Calculated properties

(benzene)(1,3-cyclohexadiene)ruthenium adsorbed on amorphous Al2O3 with 7.2 OH per nm² (coverage 0.90 × 10¹⁴ cm⁻², molecular state) was studied in r2SCAN+rVV10 (remark: one small patch, and a learned potential made the glass; the surface is metastable, as it has a lower form), where its shortest nonbonded distance from adsorbate Ru to surface H equals 2.82 Å, its largest change in Ru-C bond length on adsorption equals 0.043 Å and its largest change in C-C bond length on adsorption equals -0.014 Å.

Within r2SCAN+rVV10, (2,4-dimethylpentadienyl)(ethylcyclopentadienyl)ruthenium adsorbed on Si0.5Ge0.5(100)-(2×1), with one H on each dimer atom (coverage 0.82 × 10¹⁴ cm⁻², molecular state) (remark: one random arrangement of the alloy) is found to have a shortest nonbonded distance from adsorbate Ru to surface H of 2.99 Å and a largest change in Ru-C bond length on adsorption of -0.059 Å.